DFT results

| Crystal | Space group | Method | Result |
|---|---|---|---|
| BiCa2 | No. 139 | r2SCAN+rVV10 | compliances at 0 K (S11 + S12) 13.6 1/TPa; compliances at 0 K (S13) -2.53 1/TPa; compliances at 0 K (S33) 12.0 1/TPa |
| Hg2Ca | No. 191 | DFT (r2SCAN) | compliances at 0 K (S11 + S12) 7.03 1/TPa; compliances at 0 K (S13) -2.44 1/TPa; compliances at 0 K (S33) 20.1 1/TPa |
| AlSc2 | No. 194 | DFT (r2SCAN) | compliances at 0 K (S11 + S12) 5.20 1/TPa; compliances at 0 K (S13) -0.89 1/TPa; compliances at 0 K (S33) 7.05 1/TPa |
| Ga | Cmce | DFT (r2SCAN) | compliances at 0 K (S11) 14.1 1/TPa; compliances at 0 K (S22) 7.76 1/TPa; compliances at 0 K (S33) 11.8 1/TPa; compliances at 0 K (S12) -2.14 1/TPa; compliances at 0 K (S13) -5.66 1/TPa; compliances at 0 K (S23) -0.89 1/TPa |